First-principles data

formula  space group  method  result
Sc5Ge3  P6_3/mcm  r2SCAN  bare plasma frequency ωpl 1.69 eV; rms band velocity at the Fermi level 1.98 ×10⁵ m/s; bulk resistivity × electron mean free path 35.9 ×10⁻¹⁶ Ω m²; minimum plasma energy ħω_p 1.67 eV; max. plasma freq. 1.73 eV; ρλ product along the best axis 29.8 ×10⁻¹⁶ Ω m²
Li2WBr6  R-3  r2SCAN+U+rVV10  W 5d orbital occupancy per atom 4.3; Br 4p orbital occupancy per atom 5.4; occupied Br 4p band centre relative to the VBM -2.15 eV